Simulation summary

With RPBE//rev-vdW-DF2, we obtain for the elementary step CNH2* → NH2* + C* over Rh(111) in the presence of 4.0 preadsorbed C* per nm² (surface cell area 1.01 nm²) (remark: not checked against measurements) a reaction energy (each species adsorbed separately) of 1.11 eV.
Calculations on the reaction O-Hf(MeCp)2(OMe)* + H → O-Hf(MeCp)2* + MeOH (ligand's removal by a hydrogen atom; following O-H* + Hf(MeCp)2Me(OMe) → O-Hf(MeCp)2(OMe)* + CH4; the grafted Hf is bonded to one O of the surface) on alpha-cristobalite SiO2 (101) surface, single silanol coverage 4.9 /nm² (1.63 nm² surface cell) with HSE06-D3(BJ)//r2SCAN+rVV10 (remark: not checked against measurements) yield a reaction energy (from the separated reactants to the separated products) of -0.10 eV.
Calculations on the etch step *WO2Cl + *Cl → WO2Cl2(g) (the W is an adatom, and takes Cl from the terrace) on W(110) + 5.3 Cl nm⁻² (terrace) (1.13 nm² surface cell) with rev-vdW-DF2//r2SCAN+rVV10 (remark: not checked against measurements) yield a reaction energy (to the separated products) of 4.00 eV, a reaction energy (to the adsorbed products, before desorption) of 0.90 eV, a desorption energy of the gaseous product of 3.10 eV, a reaction energy (to the adsorbed product in its lowest form found) of -0.24 eV and a desorption energy of the gaseous product (from its lowest adsorbed form found) of 4.24 eV.
With r2SCAN+rVV10//rev-vdW-DF2, we obtain for the reaction RuCl2(CO)3* + Zn* → RuCl(CO)3* + ZnCl* on the Ru(0001) surface (remark: this method puts whole depositions too far uphill) a reaction energy (each species adsorbed separately) of -0.42 eV.
Calculations on the reaction SiH2Cl* + H* → SiH2* + HCl(g) (elimination from an adsorbed fragment; the group's Cl leaves with the other site's H) at two bonded surface atoms (Ge-SiH2Cl and Ge-H) on otherwise H-terminated Ge(110) (1.36 nm² surface cell) with RPBE//r2SCAN+rVV10 (remark: not checked against measurements) yield a reaction energy (to the separated products, at the best site found) of 1.96 eV.
With optB88-vdW//rev-vdW-DF2, we obtain for SiH2Cl2(ads) → SiH2Cl(ads) + Cl(ads) on the Mo(321) surface (remark: not checked against measurements) a reaction energy (each species adsorbed separately) of -3.27 eV.
Calculations on the reaction Al(N(CH3)2)2(EtCp)* → Al(N(CH3)2)(EtCp)* + N(CH3)2* on Al-terminated RuAl(100) with optB88-vdW//rev-vdW-DF2 (remark: this method puts whole depositions too far uphill) yield a reaction energy (each species adsorbed separately) of 0.60 eV.
With rev-vdW-DF2, we obtain for dissociation of adsorbed C2H2 into 2 adsorbed CH on the Al/Co-terminated CoAl(110) surface (remark: not checked against measurements) a reaction energy (each species adsorbed separately) of 0.31 eV.